DFT results

1. o-HfO2 in Pca21, no. 29, Sc–Al defect pair (Sc_{Hf}–Al_{Hf}), charge -1, spin 1/2, about C1 symmetry, nucleus: Sc with 7 O at 2.04 to 2.57 Å, part of the defect, 2.57 Å from the atom with the most spin: HSE06 (remark: not checked against measurements; this charge is never the stable one; the electron may be partly the host's own) nuclear quadrupole coupling constant of ⁴⁵Sc -19.8 MHz, asymmetry parameter of the electric-field-gradient (EFG) tensor 0.81